First-principles data

When HfTiVTe6 (space group P3m1) (-1.6% biaxial strain in the (0001) plane) is calculated with rev-vdW-DF2, the electronic density of states near the Fermi level (within about 0.2 eV) is 0.574 states/eV per atom, the spin polarization near EF is 31.80 %, the maximum local spin moment is 1.254 μ_B, the strain energy is 3.906 meV atom⁻¹ and the mean in-plane stress σ∥ (positive = tensile) is -1.496 GPa. We ran LDA (VWN) on Ru2Pt7 (space group P-31m) and found that its electronic density of states near the Fermi level (within about 0.2 eV) is 1.456 states/eV per atom. We ran r²SCAN on tetragonal gadolinium nickel phosphide (GdNi₂P₂) (space group I4/mmm) (uniaxial [100] strain of -1.6%) and found that its electronic density of states near the Fermi level (within about 0.2 eV) is 0.298 states/eV per atom, its spin polarization near EF is 1.33 % and its maximum local spin moment is 6.780 μ_B. When monoclinic Y₃ScGeBiSe₂ (space group Pm) (lattice fixed to that of Y₃ScGeBiTe₂) is calculated with optB88-vdW, the electronic density of states near the Fermi level (within about 0.2 eV) is 0.345 states/eV per atom. We ran PBEsol on Ni5In3 (space group Cmmm) (+1.6% biaxial strain in the (010) plane, other dimensions held) and found that its electronic density of states near the Fermi level (within about 0.2 eV) is 0.596 states/eV per atom, its strain energy is 7.175 meV atom⁻¹ and its mean in-plane stress σ∥ (positive = tensile) is 4.999 GPa. We ran HSE06 on monoclinic ordered Mo₀.₅W₂.₅Ta (space group Pm) and found that its electronic density of states near the Fermi level (within about 0.2 eV) is 0.262 states/eV per atom. We ran LDA on tetragonal Zr₂GeP₃ (space group P4̄m2) (lattice fixed to that of Zr₂GeAs₃) and found that its electronic density of states near the Fermi level (within about 0.2 eV) is 0.355 states/eV per atom. When cubic cesium chromium bromide (Cs₂CrBr₆) (space group Fm3̄m) is calculated with WC, the electronic density of states near the Fermi level (within about 0.2 eV) is 1.315 states/eV per atom, the spin polarization near EF is 62.08 % and the maximum local spin moment is 2.324 μ_B. We ran SOGGA on W3Co2Al3 (space group P-62m) (-2.4% biaxial strain in the (11-20) plane) and found that its electronic density of states near the Fermi level (within about 0.2 eV) is 0.634 states/eV per atom, its strain energy is 12.52 meV atom⁻¹ and its mean in-plane stress σ∥ (positive = tensile) is -5.445 GPa. When AlB2-type ZrB₂ (space group P6/mmm) (uniaxial [11̄00] strain of -3%) is calculated with SCAN, the electronic density of states near the Fermi level (within about 0.2 eV) is 0.095 states/eV per atom, the strain energy is 17.07 meV atom⁻¹ and the axial stress under uniaxial loading (tensile positive) is -17.86 GPa. We ran r²SCAN on orthorhombic tantalum aluminum germanide (TaAlGe) (space group Cmcm) and found that its electronic density of states near the Fermi level (within about 0.2 eV) is 0.254 states/eV per atom. When TiNi2Zn3 (space group P4/mmm) is calculated with AM05, the electronic density of states near the Fermi level (within about 0.2 eV) is 0.737 states/eV per atom. When tetragonal Pt₂Cu₃ intermetallic (space group I4/mmm) is calculated with rev-vdW-DF2+SOC, the electronic density of states near the Fermi level (within about 0.2 eV) is 0.569 states/eV per atom. We ran r²SCAN on orthorhombic Pb₂Cd₃SeTe₄ (space group Immm) and found that its electronic density of states near the Fermi level (within about 0.2 eV) is 0.177 states/eV per atom. We ran LDA on tetragonal Mn₃Pt₄Cu intermetallic (space group P4/mmm) (remark: not the ground state) and found that its electronic density of states near the Fermi level (within about 0.2 eV) is 0.913 states/eV per atom, its spin polarization near EF is 16.37 % and its maximum local spin moment is 3.347 μ_B. We ran r2SCAN+D3(BJ) on 1T-MoS₂ (space group P3̄m1) and found that its electronic density of states near the Fermi level (within about 0.2 eV) is 0.398 states/eV per atom and its mean magnitude of the group velocity on the Fermi surface is 4.013 10⁵ m/s. When Ba2SrTlO (space group P4/mmm) is calculated with WC, the electronic density of states near the Fermi level (within about 0.2 eV) is 0.688 states/eV per atom. We ran r²SCAN on hexagonal YPtPdIn intermetallic (space group P6₃mc) and found that its electronic density of states near the Fermi level (within about 0.2 eV) is 0.550 states/eV per atom. We ran r²SCAN on rhombohedral zirconium tantalum chromium carbide (ZrTa₂CrC₄) (space group R3m) and found that its electronic density of states near the Fermi level (within about 0.2 eV) is 0.233 states/eV per atom, its spin polarization near EF is 0.57 % and its maximum local spin moment is 2.517 μ_B. We ran HSE06 on Cu2HgPbSeTe3 (space group Cm) and found that its electronic density of states near the Fermi level (within about 0.2 eV) is 0.090 states/eV per atom. We ran r²SCAN on A15 V₃Au and found that its electronic density of states near the Fermi level (within about 0.2 eV) is 1.600 states/eV per atom, its G_Hill is 83.00 GPa, its isotropic Young's modulus in the Voigt–Reuss–Hill (VRH) scheme is 219.7 GPa, its elastic stiffness c11 is 390.4 GPa, its elastic stiffness c12 is 116.1 GPa and its elastic stiffness c44 is 58.58 GPa. We ran r²SCAN on monoclinic ruthenium germanide (RuGe₂) (space group C2/m) and found that its electronic density of states near the Fermi level (within about 0.2 eV) is 0.183 states/eV per atom. When orthorhombic Rh₂Cu₇ intermetallic (space group Fmmm) is calculated with AM05, the electronic density of states near the Fermi level (within about 0.2 eV) is 0.708 states/eV per atom. When monoclinic Mo₂ReS₄Se₂ (space group Cm) (pressure: 2 GPa) is calculated with rev-vdW-DF2, the electronic density of states near the Fermi level (within about 0.2 eV) is 0.542 states/eV per atom.